formula & space group & case & theory & remark & ¹⁷O principal hyperfine coupling constant (smallest in magnitude) [MHz] & ¹⁷O A-tensor eigenvalue of intermediate magnitude [MHz] & principal component of A(¹⁷O) with the largest absolute value [MHz] & core contribution to the ¹⁷O Fermi contact term [MHz] \\
\hline
MgO (magnesium monoxide) & Fm-3m, no. 225 & B–B defect pair (B_Mg–B_Mg), charge +1, spin 1/2, about C2 symmetry, nucleus: O with 6 Mg at 2.01 to 2.13 Å, 4.05 Å from the atom with the most spin, mean of 2 alike & DFT-HSE06 & this charge is never the stable one & -0.85 & -0.88 & -1.88 & 0.19 \\
monoclinic zirconium(IV) oxide & - & Si–Ti defect pair (Si_Zr–Ti_Zr), charge -1, spin 1/2, about C1 symmetry, nucleus: O with 1 Si at 1.65 Å, 1 Ti at 2.03 Å and 1 Zr at 2.10 Å, 2.03 Å from the atom with the most spin & DFT-HSE06 & - & 0.54 & 3.56 & 3.96 & -0.39 \\
HfO2 & Pca21 & Mg on Hf's site next to Si on Hf's site, charge -3, spin 1/2, about C1 symmetry, nucleus: O with 1 Si at 1.68 Å and 2 Hf at 2.17 to 2.21 Å, 1.68 Å from the atom with the most spin & DFT-HSE06 & the electron may be partly the host's own & -58.2 & -59.2 & -91.4 & 7.64 \\
HfZrO4 (hafnium zirconate) & Pc, no. 7 & Sc–Sr defect pair (Sc_Hf–Sr_Hf), polar orthorhombic phase, Hf and Zr in alternate (001) planes, charge 0, spin 1/2, about C1 symmetry, nucleus: O with 1 O at 2.08 Å, 1 Hf at 2.10 Å, 1 Zr at 2.12 Å and 1 Sr at 2.32 Å, with the most spin & DFT-HSE06 & a lower, rearranged state exists & 40.4 & 41.3 & -253 & 84.3 \\